Calculated properties

Formula & Space group & Method & Formation energy [eV per atom] \\
\hline
KSmHP₃O₁₀ & #2 & DFT-r2SCAN & -2.61 \\
BaScGa₂ & #123 & DFT-r2SCAN & -0.50 \\
SrPuIrO₆ & #163 & DFT-r2SCAN & -2.23 \\
Th2CP & R-3m & DFT-r2SCAN & -1.08 \\
TiPd₂Bi & #123 & DFT-r2SCAN & -0.41 \\
Hf₂Cu₂Be₁₅ & #166 & DFT-r2SCAN & -0.24 \\
ordered Cs₀.₇₅K₀.₂₅Te & #71 & r2SCAN+rVV10 & -0.98 \\
US₄I & #2 & r2SCAN+rVV10 & -0.90 \\
YBi₃Cr₄O₁₂ & #6 & r2SCAN+U & -2.19 \\
RbCo₂PdBr₈ & #2 & r2SCAN+U+rVV10 & -0.73 \\
Rb₂NaPaTe₄ & #10 & r2SCAN+rVV10 & -1.17 \\
Rb3Ag2ZnF9 & P-3m1 & DFT-r2SCAN & -2.31 \\
ScMnRh₂ & #123 & DFT-r2SCAN & -0.75 \\
Y2RhCu & P4/mmm & DFT-r2SCAN & -0.54 \\
Pd4Au & Immm & DFT-r2SCAN & -0.03 \\
Ba2Sr3Au2 & C2/m & DFT-r2SCAN & -0.49 \\
Cs₂NaCaCl₅ & #36 & r2SCAN+rVV10 & -2.43 \\
Rb2Mg(SeO3)2 & R-3m & DFT-r2SCAN & -1.70 \\
PbAlO(AsO₄) & #15 & DFT-r2SCAN & -1.97 \\
TaPd4In & C2/m & DFT-r2SCAN & -0.46 \\
Ba₂AgIn₄Sn₃ & #115 & DFT-r2SCAN & -0.42 \\
La₂RuCu & #225 & DFT-r2SCAN & -0.15 \\
GdNi₄B & #191 & DFT-r2SCAN & -0.44 \\
LaY₂Al & #71 & DFT-r2SCAN & -0.19 \\